According to DFT-r2SCAN, YZrO2N (P-3m1) has a volume per atom of 12.8 Å3/atom. According to r2SCAN+rVV10, Cs3AuPbGe3 (Pmn21) has a magnetization M of 0.00 μB/atom. At the r2SCAN+rVV10 level, Ag2ReI2Cl4 (I4/mmm) shows a magnetization M of 0.00 μB/atom. According to DFT-HSE06, rhombohedral barium cerate (R-3c) has a computed direct gap E_g^dir of 4.13 eV. In the lab, BaCeO3 (perovskite, Pnma) shows a band gap of 3.2 eV. According to G0W0 from r2SCAN, Li4BeN2 (R-3m) (start: r²SCAN) has a minimum direct G0W0 band gap (r2SCAN starting point) of 4.28 eV and a G₀W₀/r²SCAN gap difference E_g(direct) − E_g(fundamental) of 0.63 eV. According to r2SCAN+rVV10, CsBaBiSnTe5 (Cmc21) has a formation energy from the elements of -0.86 eV/atom. According to DFT-r2SCAN, SmMnB2 (Pnma) (NSP calculation) has a ρ of 7.85 g/cm3. At the HSEsol level, Li2HgCl4 (I-42m) shows a computed direct gap E_g^dir of 4.41 eV, a computed E_gap with SO coupling of 4.38 eV, a ρ of 3.45 g/cm3 and an energy above the convex hull of competing phases of 34 meV/atom. At the r2SCAN+U level, NiMnSc2O6 (P21/c) (remark: the magnetic order is undecided) shows a maximum local magnetic moment of 2.65 μB, a saturation magnetic polarisation J_s of 0.59 T and an E(lowest non-FM order) − E(FM) of 0.0 meV per magnetic atom. At the DFT-r2SCAN level, Mg3Hf3Os2In2 (P4/mmm) shows a magnetization M of 0.00 μB/atom. According to DFT-r2SCAN, Rb2Ca(SeO3)2 (R-3m) has a formation energy from the elements of -1.81 eV/atom. At the DFT-PBE level, TmPt3 (Pm-3m) (remark: 4f moments left out) shows a magnetization M of 0.00 μB/atom. At the DFT-PBE level, MnPCl8 (I-4) shows a magnetization M of 0.40 μB/atom. According to DFT-r2SCAN, KAgTa2O6 (Fm-3m) has an energy above the convex hull of competing phases of 19 meV/atom. At the DFT-r2SCAN level, Mn4Os (I4/m) shows a magnetization M of 0.00 μB/atom. At the DFT-r2SCAN level, LuVO3 perovskite shows a ρ of 8.36 g/cm3, an energy above the convex hull of competing phases of -14 meV/atom and a cohesive energy of 6.77 eV/atom. According to AFQMC on cohesion (with the RPA's size correction), CsTlO2 (R-3m) has an atomisation energy per atom calculated with AFQMC of 3.24 eV/atom and a relative correlation contribution to the cohesive energy of 67 %. At the DFT-r2SCAN level, TiNi4P2 (P42/mnm) shows a maximum local magnetic moment of 0.29 μB, a saturation magnetic polarisation J_s of 0.10 T and a modulus of the electron spin polarization P(E_F) of 0.0 %. At the optB86b-vdW level, ZnRe2O8 (P-3m1) shows a ρ of 5.35 g/cm3 and an energy above the convex hull of competing phases of -77 meV/atom. Experimentally, ZnRe2O8 (phase not stated) has a density of 5.46 g/cm³. According to r2SCAN+D4, zinc-blende cadmium telluride (F-43m) has a ρ of 5.72 g/cm3 and an energy above the convex hull of competing phases of -310 meV/atom. In experiments on it, the density is 5.87 g/cm³ (cubic, 300 K). At the an optimally tuned hybrid with spin-orbit coupling level, Na2PtH4 (I4/mmm) shows a computed bandgap energy of 4.12 eV. According to DFT-r2SCAN, LiZrSn (P63/mmc) (NSP calculation) has a ρ of 6.13 g/cm3, a cohesive energy of 3.97 eV/atom and an electronic DOS g(E_F) of 0.33 per eV per atom. At the DFT-r2SCAN level, Li5TmMg2Ir2 (R-3m) shows a ρ of 5.91 g/cm3, an energy above the convex hull of competing phases of 56 meV/atom and an electronic DOS g(E_F) of 0.36 per eV per atom. At the DFT-r2SCAN level, the (0001) surface of ZrIr2Sn2Sb (P3m1) shows a surface energy of 0.73 J/m^2.